DFT results

| compound | method | result |
|---|---|---|
| CoSi2/Si (type A, 1/3 B in plane 1, doping 2 × 10²⁰ cm⁻³) | PBE | work of separation (WoS) 2.62 J m⁻² |
| NbN/HfO2 (1.4 nm)/SiO2 (0.8 nm) with 1 C and 2 N in the oxygen plane, 3 Hf and 1 Y in the contact plane and 4 C in the second plane | PBEsol | work of separation (WoS) 7.95 J m⁻² |
| TiC on 1.8 nm HfO2 and 0.7 nm SiO2, oxygen plane with 3 N, contact plane with 4 Hf | PBEsol | work of separation (WoS) 8.50 J m⁻² |
| Ti Σ7(21-30) with Cu and Ni | VASP (PBEsol) | work of separation (WoS) 3.71 J m⁻²; mean solute segregation energy -0.653 eV per solute |
| TiN on 2.9 nm HfO2 and 0.4 nm SiO2, cap plane with 1 Al and 1 Y, contact plane with 1 Pt and 1 Ru | PBEsol rigid separation | work of separation (WoS) 7.25 J m⁻² |
| MOS stack (gate TaC, dielectric 2.5 nm HfO2, IL 0.5 nm SiO2) with 2 Mo and 2 Ru at the contact plane and 3 N at the O plane | PBE | work of separation (WoS) 5.35 J m⁻² |
| Ag Σ5(310) with Hf | Our DFT code (PBE) | work of separation (WoS) 1.47 J m⁻²; energy of segregation of the least tightly bound solute -0.253 eV; grain boundary expansion 1.06 Å |
| Zr3Si5-contacted silicon with 1/3 Al occupancy of plane 1 at a doping level of 2.5×10²⁰/cm³ | PBE | work of separation (WoS) 2.46 J m⁻² |